First-principles data

| formula | theory | hole barrier from the first layer into the second [eV] | calculated first layer's gap [eV] | calculated second layer's gap [eV] |
|---|---|---|---|---|
| AlAs$_{0.125}$P$_{0.75}$Sb$_{0.125}$–Ge$_{1-x}$Sn$_x$ (x = 0.0625) heterointerface, strained to Ge (110) | HSE06 with spin–orbit coupling | -1.315 | 1.677 | 0.482 |